Simulation summary

Formula; Space group; Case; Theory; Remark; Result
ordered Sr0.5Ca0.5Te; No. 123; (110) facet, film 19.4 angstroms in thickness; DFT-r2SCAN; -; "average nearest-neighbour interatomic distance 3.230 Å; slab thickness between the outermost nuclei 16.70 Å; shortest interatomic distance d_min 3.119 Å"
GeSi2N4; No. 11; (010) facet, film 6.0 angstroms in thickness; DFT-PBE; -; "average nearest-neighbour interatomic distance 1.698 Å; slab thickness between the outermost nuclei 4.970 Å; shortest interatomic distance d_min 1.616 Å"
ordered GaTe0.75S0.25; -; 2D sheet; DFT-PBE; -; "average nearest-neighbour interatomic distance 2.527 Å; thickness between the outermost atoms 5.134 Å; unit cell dimension a 4.020 Å; cell parameter along the b axis 6.931 Å; mean separation ⟨d⟩ between sulfur and its 3 closest neighbors 2.439 Å; mean separation ⟨d⟩ between tellurium and its 3 closest neighbors 2.684 Å"
Ni-Pt compound NiPt; -; (110)-oriented film, parent-cubic {100} orientation, thickness of about 12 Å, with replacement of the outermost platinum by copper; DFT-PBE; -; "average nearest-neighbour interatomic distance 2.555 Å; thickness between the outermost atoms 9.335 Å; substituent–host nearest-neighbor distance in the film 2.538 Å"
ordered Hf0.5Ti0.5O2; No. 12; (100) facet, film 10.0 angstroms in thickness; DFT-PBEsol; -; "average nearest-neighbour interatomic distance 1.963 Å; slab thickness between the outermost nuclei 8.866 Å; shortest interatomic distance d_min 1.908 Å"
Ti3CN2; No. 12; (100) facet, film 4.5 angstroms in thickness; DFT-r2SCAN; -; "average nearest-neighbour interatomic distance 2.064 Å; slab thickness between the outermost nuclei 3.099 Å; shortest interatomic distance d_min 2.016 Å"
TiSiC2; P63mc; (11-20) surface, 8.0 Å film; DFT-PBE; -; "average nearest-neighbour interatomic distance 1.888 Å; slab thickness between the outermost nuclei 6.587 Å; shortest interatomic distance d_min 1.788 Å"
Co-Cu compound CoCu3; No. 221; (111) facet, film 4.1 angstroms in thickness; DFT-PBEsol; -; "average nearest-neighbour interatomic distance 2.417 Å; slab thickness between the outermost nuclei 2.115 Å; shortest interatomic distance d_min 2.417 Å"
η-AuSn4; No. 68; (001) facet, film 10.0 angstroms in thickness; DFT-PBE; -; "average nearest-neighbour interatomic distance 2.822 Å; slab thickness between the outermost nuclei 8.914 Å; shortest interatomic distance d_min 2.765 Å"
Al; Fm-3m; (001) surface, 22.1 Å film; DFT-r2SCAN; -; "average nearest-neighbour interatomic distance 2.815 Å; slab thickness between the outermost nuclei 19.92 Å; shortest interatomic distance d_min 2.805 Å"
Ga3PAsSb; P3m1; (11-20) surface, 6.2 Å film; DFT-PBE; -; "average nearest-neighbour interatomic distance 2.461 Å; slab thickness between the outermost nuclei 5.009 Å; shortest interatomic distance d_min 2.348 Å"
W3Se5S; -; sheet; DFT-r2SCAN; -; "average nearest-neighbour interatomic distance 2.479 Å; thickness between the outermost atoms 3.376 Å; unit cell dimension a 5.703 Å; mean separation ⟨d⟩ between sulfur and its 3 closest neighbors 2.407 Å; mean separation ⟨d⟩ between selenium and its 3 closest neighbors 2.537 Å"
RbCuBr3 (rubidium copper bromide); No. 60; (010) facet, film 12.2 angstroms in thickness; DFT-PBEsol; not the ground state; "average nearest-neighbour interatomic distance 2.642 Å; slab thickness between the outermost nuclei 9.845 Å; shortest interatomic distance d_min 2.446 Å"
LaRuSi3 (lanthanum ruthenium silicide); No. 107; (100) facet, film 6.4 angstroms in thickness; DFT-PBE; -; "average nearest-neighbour interatomic distance 2.538 Å; slab thickness between the outermost nuclei 4.240 Å; shortest interatomic distance d_min 2.335 Å"
ordered PdSi0.5Ge0.5; No. 4; (001) facet, film 10.7 angstroms in thickness; DFT-PBE; -; "average nearest-neighbour interatomic distance 2.453 Å; slab thickness between the outermost nuclei 9.360 Å; shortest interatomic distance d_min 2.365 Å"
TiPtSi2 (titanium platinum silicide); No. 31; (100) facet, film 6.0 angstroms in thickness; DFT-r2SCAN; -; "average nearest-neighbour interatomic distance 2.491 Å; slab thickness between the outermost nuclei 4.268 Å; shortest interatomic distance d_min 2.433 Å"